Simulation summary

Within r2SCAN+D3(BJ), a (11-20) slab of MgBe2Zn2S5 [R3m] (7.3-Å-thick slab) is found to have a VBM depth below vacuum of 6.5 eV.

Within DFT-r2SCAN, TaPd11Sn4 [Ama2] (long dopant–dopant distance) is found to have a shortest Ta–Ta distance of 5.005 Å.